First-principles data

Within optB86b-vdW, a neutral O vacancy (site 2 of 2) in LiCO2 (P2_1/c, no. 14) (32-atom cell, from the pure elements) (remark: doubtful: it includes the strain energy of another functional's geometry) is found to have a formation energy of 5.32 eV.

Within HSE06, a neutral Hg-on-Se antisite defect (site 2 of 3) in ordered Hg0.4Zn0.6Se (Cm, no. 8) (30-atom cell, from the pure elements) is found to have a formation energy of 2.67 eV.